| Crystal | Symmetry | Case | experimental value | Functional | Remark | Result |
|---|---|---|---|---|---|---|
| Pd2SiGe | Pmc21 | - | - | PBE | - | E_f -0.48 eV per atom |
| vanadium diphosphide | C2/m | - | - | rVV10 | doubtful: it includes the strain energy of another functional's geometry | E_f -0.50 eV per atom |
| C₄HfNb₂Ta | Cmmm | at 4.5 GPa | - | r²SCAN | - | V/N 11.3 Å³/atom |
| wurtzite aluminum nitride | P6₃mc | +2% uniaxial strain along [11-20] | unstrained AlN (P63mc): static permittivity 9 (approximate) | PBEsol | - | static dielectric constant κ 8.8 |
| CNNbZr | P4mm | +3% uniaxial strain along [001] | - | PW91 | - | density of states N(E) averaged over approximately EF ± 0.4 eV 0.394 states/eV per atom |
| scandium niobate | P4̄m2 | - | - | PBE | - | E_f -2.96 eV per atom |
| CHf₂N₂Ti | P3m1 | -0.5% biaxial strain in the (11-20) plane | - | SevenNet-l3i5 (machine-learned potential) | - | V/N 11.3 Å³/atom |
| B₂P₃Sb | Cmcm | - | - | PBEsol | - | ρ 3.487 g cm⁻³; mean NN distance 1.968 Å; unit-cell parameter a 3.159 Å; unit-cell parameter b 26.50 Å; c 5.376 Å; average of the 5 shortest interatomic distances from the Sb site 2.848 Å |
| Mn₃Ni₅ | Im3̄m | - | - | PBE | - | density of states N(E) averaged over approximately EF ± 0.2 eV 0.822 states/eV per atom; spin polarization near the Fermi level -59.22 %; maximum local spin moment 3.455 μ_B |
| NbTaW₂ | P2/m | - | - | PBE | - | density of states N(E) averaged over approximately EF ± 0.4 eV 0.729 states/eV per atom |
| CaMgTe₂ | P3m1 | +1.2% biaxial strain in the (0001) plane | - | revPBE | - | theoretical Eg^dir 2.376 eV |
| C₃Ta₂W | Cmcm | - | - | PBEsol | - | density of states N(E) averaged over approximately EF ± 0.4 eV 0.383 states/eV per atom; GH 233.0 GPa; aggregate Young's modulus Y (VRH) 574.9 GPa |
| C₃Hf₄N | Cmmm | - | - | TPSS | - | density of states N(E) averaged over approximately EF ± 0.2 eV 0.162 states/eV per atom |
| MoNb₂W₂ | C2/m | -3% biaxial strain in the (001) plane | - | PBE | - | theoretical Eg 0.00 eV |
| palladium diarsenide | C2/c | - | - | PBEsol | - | average electron effective mass 0.21 mₑ |
| CoO₃Sb | Pnma | - | - | PBE+U | - | V/N 11.7 Å³/atom |